Rh2VSn [I4/mmm], 119Sn Mössbauer spectrum; r2SCAN; Sn Mössbauer isomer shift with respect to CaSnO₃ or SnO₂ 1.36 mm/s; Sn Mössbauer ΔEQ 0.06 mm/s; EFG tensor eigenvalue Vzz for Sn -0.70 ×10²¹ V/m²; asymmetry parameter of the electric field gradient at Sn 0.00
Pd12CuSn3 [P4/mmm]; r2SCAN; unscreened intraband plasma energy 2.91 eV; smallest eigenvalue of the unscreened plasma frequency tensor 2.61 eV; LSPR quality factor −ε′/ε″ (λ = 633 nm) 0.35; solar-weighted absorptance of an optically thick sample 35 %; T_lum (film thickness 10 nm) 19 %; spectral width of the hyperbolic regime 0.00 eV
PuK₂CsO₅ [Immm, orthorhombic]; r2SCAN+U; formation energy from the elements -2.25 eV per atom
ZrTa2Fe3 [P4/mmm]; r2SCAN; C11 312 GPa; C12 117 GPa; C13 111 GPa; C33 322 GPa; C44 56.1 GPa; C66 60.2 GPa
IrMgLa₂Sr [P4/mmm, tetragonal]; r2SCAN; ρ × λ (worst axis) 37.6 ×10⁻¹⁶ Ω m²
FeK₂P₂O₆ [C2/m, monoclinic]; r2SCAN+U; computed band gap Eg 3.28 eV
UAgNa₂Se₄ [P2/m, monoclinic]; r2SCAN+rVV10; PDOS(EF) of silver 4d orbitals per eV per atom of Ag 0.38; PDOS(EF) of uranium 6d orbitals per eV per atom of U 0.078; PDOS(EF) of uranium 5f orbitals per eV per atom of U 1.40; PDOS(EF) of selenium 4p orbitals per eV per atom of Se 0.41
Mg₃NaK₄F₁₂ [Im3̄m, cubic]; r2SCAN; mean atomic volume 13.4 Å^3/atom
Tl₂MgC₂O₆ [R3̄, rhombohedral]; r2SCAN+rVV10; minimum C–O interatomic distance 1.29 Å; minimum Mg–O interatomic distance 2.06 Å; minimum Tl–O interatomic distance 2.54 Å
AuCs₂Br₇ [I4/mmm, tetragonal]; r2SCAN+rVV10; distance to the convex hull 2 meV/atom; cohesive energy per atom 2.55 eV per atom; density 4.74 g/cm³; formation energy per atom including spin-orbit coupling -0.979 eV per atom
K₄CdCl₆ (potassium hexachlorocadmate) [R3̄c, rhombohedral]; r2SCAN+rVV10; B0 22 GPa
Ga₆Cu₆Sr [Immm, orthorhombic]; r2SCAN; Cu 3d orbital occupancy per atom 9.7; centroid of the occupied Cu 3d PDOS (EF = 0) -3.43 eV; Ga 4s orbital occupancy per atom 1.2; centroid of the occupied Ga 4s PDOS (EF = 0) -6.35 eV; Ga 4p orbital occupancy per atom 2.4; centroid of the occupied Ga 4p PDOS (EF = 0) -3.67 eV
Ta6Mo5Co [Immm]; r2SCAN; ⟨q_Bader⟩(Ta) 0.64 e; ⟨q_Bader⟩(Mo) -0.60 e; ⟨q_Bader⟩(Co) -0.81 e
Au₃CuLa₂ [Pmm2, orthorhombic]; r2SCAN; EFG tensor eigenvalue Vzz for Cu 7.32 ×10²¹ V/m²; asymmetry parameter of the electric field gradient at Cu 0.07; magnitude of the Cu quadrupole coupling constant 38.9 MHz; max. NQR freq. (Cu) 19.5 MHz
Sc5MgAg6 [Immm]; r2SCAN; average Bader volume of Sc 12.0 Å³; average Bader volume of Mg 6.8 Å³; average Bader volume of Ag 28.1 Å³
VFeCa₂O₆ [P2₁/c, monoclinic]; r2SCAN+U; band gap pressure coefficient -4.6 meV/GPa; computed ∂Eg/∂(ln V) 0.85 eV; computed volume deformation potential of the minimum direct band gap 0.79 eV; logarithmic volume derivative of the magnetic moment 0.09; bulk modulus B 183 GPa